DFT results

* the reaction Si(CH3)(N(C(CH3)(NCH3))(CH3))* → Me-amd* + SiCH3* on Ir(111), Me-amd: N,N'-dimethylacetamidinate: RPBE//rev-vdW-DF2 activation energy from the adsorbed reactant 0.19 eV
* the reaction AlHCl2* → AlHCl* + Cl* on Co(0001): r²SCAN+rVV10//rev-vdW-DF2 (remark: the same calculation in rev-vdW-DF2 missed its lab check; a bond is so stretched that an adsorbate may be little more than its pieces; the path may not begin at the reactant's pose; the top lies below the separated reactants or products) activation energy from the adsorbed reactant -0.05 eV
* elementary step CH2CHCCH* → CHCHCCH* + H* on Si-terminated MoSi2(10-11) (hexagonal phase): rev-vdW-DF2 (remark: this method missed its lab check; a much lower path may exist) activation energy from the adsorbed reactant 1.14 eV, apparent activation energy relative to the gas-phase reactant -2.44 eV
* the reaction BH2OC(CF3)(CHC(CF3)(O))* → BHOC(CF3)(CHC(CF3)(O))* + H* on Ru(0001): rev-vdW-DF2 (remark: this method missed its lab check; DFT didn't follow the whole path) activation energy from the adsorbed reactant 0.08 eV, apparent activation energy relative to the gas-phase reactant -3.11 eV
* CH2C(O)CHCHCHCHCH* → CH2C(O)CHCHCH* + C2H2* on Mo(110): r²SCAN+rVV10//rev-vdW-DF2 (remark: the same calculation in rev-vdW-DF2 missed its lab check) activation energy from the adsorbed reactant 0.78 eV
* reaction Mo(N(CH3)2)4(NH2)* → Mo(N(CH3)2)3(NH2)* + N(CH3)2* on Mo/N-terminated β-Mo2N(001): r²SCAN+rVV10//rev-vdW-DF2 (remark: the same calculation in rev-vdW-DF2 missed its lab check; may include the slab's own magnetism) activation energy from the adsorbed reactant 0.24 eV
* reaction Ni(acac)2* → Ni(acac)* + acac* on Ni/Si-terminated NiSi(111) precovered with 1.3 acac per nm², 1.54 nm² cell, acac: acetylacetonate: r²SCAN+rVV10//rev-vdW-DF2 (remark: the same calculation in rev-vdW-DF2 missed its lab check on clean surfaces' barriers; the saddle has no imaginary mode on a rigid slab; DFT didn't follow the whole path) activation energy from the adsorbed reactant 0.24 eV, apparent activation energy relative to the gas-phase reactant -1.70 eV
* reaction AlH(EtCp)* → AlH* + (EtCp)* on Al-terminated RuAl(100): RPBE//rev-vdW-DF2 (remark: DFT didn't follow the whole path) activation energy from the adsorbed reactant 0.54 eV
* Al(CH3CH(CH2)CH3)(acac)* → Al(CH3CH(CH2)CH3)* + acac* on Al/Sc-terminated Al3Sc(111), acac: acetylacetonate: rev-vdW-DF2 (remark: this method missed its lab check; DFT didn't follow the whole path) activation energy from the adsorbed reactant 0.52 eV
* splitting of chemisorbed CHNH2 into adsorbed CHNH and a hydrogen adatom on Si-terminated TaSi2(10-12): r²SCAN+rVV10//rev-vdW-DF2 (remark: the same calculation in rev-vdW-DF2 missed its lab check; the surface itself rearranges) activation energy from the adsorbed reactant 1.08 eV
* transfer of one O atom from adsorbed CH3NC(CH3)(O)NCH3 to the Cu(111) surface to leave adsorbed Me-amd, Me-amd: N,N'-dimethylacetamidinate: optB88-vdW//rev-vdW-DF2 (remark: the same calculation in rev-vdW-DF2 missed its lab check) activation energy from the adsorbed reactant 0.19 eV
* the reaction SiIOC(CH3)(CHC(CH3)(O))* → SiOC(CH3)(CHC(CH3)(O))* + I* on Co/Si-terminated CoSi(100): r²SCAN+rVV10//rev-vdW-DF2 (remark: the same calculation in rev-vdW-DF2 missed its lab check; close to its periodic image, so may depend on the cell's size; the slab's lower magnetic state isn't used) activation energy from the adsorbed reactant 0.78 eV